Ge5 Si1 in P2_1/m, #11; GFN1-xTB (tight binding); bulk modulus 70 GPa
MgSc2SiSe6 in R-3; DFT (PBEsol); bulk modulus 49 GPa
PtPd5 in C2/m; EAM (force field); bulk modulus 208 GPa
C2 P2 Sc3 V1 in P-3m1, #164; PET-MAD-S 1.6 (machine-learned potential); bulk modulus 140 GPa
Cd1 Zn5 in P-62m, #189; PET-OMat-S (machine-learned potential); bulk modulus 59 GPa
Co2 O5 Y2 in P4_2/m, #84; DFT (PBEsol); bulk modulus 172 GPa
Co1 Mn1 P2 in P4/mmm, #123, at a pressure of 6 GPa; MACE-MPA-0 (machine-learned potential); bulk modulus 421 GPa
Al4 As5 In2 Sb1 in P3m1, #156; MACE-MPA-0+D3(BJ) (machine-learned potential); bulk modulus 68 GPa